DFT results

At the transition-state theory on rev-vdW-DF2//r2SCAN+rVV10 level, the reaction [C5H9O2]* + MoCl5 → Cl* + [C5H9O2]MoCl4 at a full inhibitor layer of pivalic acid (bound by tBuCOOH + OH* → C5H9O2* + H2O; 2.8 per nm²), less one molecule per cell, on a-SiO2 with an OH site density of 4.1 sites/nm² (supercell area 1.45 nm², p_gas = 10 Pa) (remark: not checked against measurements; a higher saddle may lie on the way; an unconfirmed saddle; one patch of a glass that a learned potential made; the slab has a lower form; with estimated vibrations) shows a decadic logarithm of the rate coefficient in s⁻¹ for reaction out of the adsorbed state at 400 °C of -4.5.
At the dielectric-dependent r2SCAN hybrid on r2SCAN geometries level, the Shockley partial of 30° character in AsB in F-43m (Burgers vector 1/6⟨112⟩, line along ⟨110⟩, glide plane (111), core structure: glide set, with its core atoms paired along the line, dipole array with cores 16 Å apart) (remark: the same calculation in HSE06 missed its lab check) shows a highest occupied level relative to the bulk VBM, over both cores (bulk band gap 1.9 eV) of 0.12 eV and an energy of the lowest empty state with respect to the top of the bulk valence band, taken over both cores, at a bulk energy gap of 1.9 eV of 1.16 eV.
At the optB86b-vdW on r2SCAN geometries level, the Si_Re defect in Re in P6_3/mmc (remark: not checked against measurements) shows a dissolution energy of Si, referenced to bulk Si of 0.12 eV.
According to r2SCAN meta-GGA, Pt in Fm-3m (pure shear stress on the (110) plane in the [001] direction) (remark: a lower, probably false magnetic state was set aside; past the first instability in r2SCAN) has a minimum Pt–Pt distance at maximum stress among atoms that are neighbors in the unstrained crystal of 2.7 angstrom and a largest separation of initially neighboring platinum atoms at the highest stress reached of 2.99 angstrom.
At the r2SCAN-D4//ωB97X-D3(BJ) level, gaseous MgI (name: magnesium monoiodide) (remark: not checked against measurements) shows a vertical ionization energy of 7.54 eV, an adiabatic ionization energy of 7.52 eV, a vertical electron affinity EA_v of 1.34 eV, an adiabatic electron affinity of 1.56 eV and a vertical detachment energy of the anion of 1.63 eV.
At the HSE06 hybrid DFT level, B on Si's site next to interstitial H in Si2N2O in Cmc21 (charge +1, spin 1/2, about C1 symmetry, nucleus: N with 1 B at 1.52 Å and 2 Si at 1.73 to 1.74 Å, 2.57 Å from the atom with the most spin) shows a ¹⁴N isotropic hyperfine coupling constant of 3.52 MHz, a ¹⁴N anisotropic hyperfine constant b (A∥ = a + 2b) of 4.21 MHz, a ¹⁴N nuclear quadrupole coupling constant of -2.05 MHz, a quadrupole asymmetry parameter of 0.30, a net spin within the atom's Voronoi cell of 0.077 electrons and a net s-electron spin within the atom's projector augmented-wave sphere of 0.002 electrons.
According to r2SCAN meta-GGA, Cl at the Σ5 (001) twist grain boundary in bcc Mo (most stable site, one solute atom per 0.99 nm²) has a distance from the Cl solute to the nearest Mo atom of 2.35 angstrom, a Cl solute charge from Bader analysis of -0.99 e and a site volume of the Cl solute from Voronoi tessellation of 13.1 Å^3.
At the rev-vdW-DF2 on r2SCAN+rVV10 geometries level, single Fe atom on suspended single-layer InSe with one V_Se in the top face (remark: the same calculation in r2SCAN+rVV10 missed its lab check) shows a maximum binding energy over all sites, relative to the free atom (positive = bound) of 3.99 eV, an energy of the transition state for crossing the sheet, with the free atom as zero of -2.03 eV, a ΔE at the most stable site, relative to an adatom on the defect-free sheet of -1.97 eV and an energy difference between the penetration transition state and an adatom on the pristine sheet, positive if the transition state is higher of -0.01 eV.
According to scalar-relativistic Hartree-Fock, an isolated system of one neutral krypton atom and one neutral hafnium atom (lowest state found, classical two-body scattering using the repulsive portion of V(R), COM collision energy) (remark: not checked against measurements) has a σ_MT(E = 100 eV) of 5.26 Å², a σ_MT(E = 300 eV) of 3.23 Å², a σ_MT(E = 1000 eV) of 1.77 Å² and a σ_MT(E = 3000 eV) of 0.983 Å².
At the PBE0-D3(BJ)//ωB97X-D3(BJ) level, the gas-phase dissociation Pt(MeCp)Me → Pt(MeCp) + CH3 (remark: not checked against measurements; a ground state's spin is unsure) shows a bond strength (BDE, 0 K) of 2.75 eV.
At the HSE06-D3(BJ)//r2SCAN+rVV10 level, the reaction Hf* + 4 F* + 2 H(Me2amd)(g) → Hf vacancy + HfF2(Me2amd)2(g) + 2 HF(g) (Me2amd = N,N'-dimethylacetamidinate) at a top Hf atom (originally bonded to already come out onto the surface, 6.3 Å from its site, and has 6 F) on fluorinated monoclinic HfO2(-111), with 18.3 F per nm² (in a rebuilt form of the surface, 1.31 nm² cell) (remark: r2SCAN+rVV10 missed its lab check on which materials etch; the surface has many rebuilt forms, and lower ones may exist; the surface is metastable, as it has a lower form) shows an overall reaction energy per atom removed of 3.17 eV.
At the RPBE + a Boltzmann size-effect model level, bct In (single-crystalline, specularity parameter p = 0, average over crystal orientations) (remark: not checked against measurements) shows a 295 K resistivity of a square nanowire, 5 nm × 5 nm cross-section of 27.2 uOhm cm, a 295 K resistivity of a square nanowire, 10 nm × 10 nm cross-section of 19.0 uOhm cm, a 295 K resistivity of a square nanowire, 20 nm × 20 nm cross-section of 14.9 uOhm cm and a 295 K resistivity of a square nanowire, 50 nm × 50 nm cross-section of 12.7 uOhm cm.